Simulation summary

With r2SCAN meta-GGA, we obtain for ZrO₂ in the tetragonal P42/nmc phase with 6.25% lutetium and 6.25% niobium substitution on the cation sublattice (zero stress, one Zr₂₈Lu₂Nb₂O₆₄ special quasirandom structure (SQS)) (remark: the same calculation in r2SCAN+rVV10 missed its lab check) a mean strain-clamped static permittivity, electronic plus ionic of 50.8, a lowest principal static dielectric constant at constant strain of 19.3, an intermediate principal component of the static permittivity tensor (clamped) of 63.9 and a maximum principal static dielectric constant, strain-clamped of 69.0. With r2SCAN with semicore states, we obtain for an In atom (bonded to 6 O at 2.07 to 2.37 Å) in amorphous phase of In-Ga-Zn-O with 5:1:3 cation stoichiometry (defect-free, melt-quenched sample 4) (remark: such values missed their lab check, which had only other elements; a learned potential made the glass) a ¹¹⁵In quadrupolar coupling constant C_Q of 276 MHz.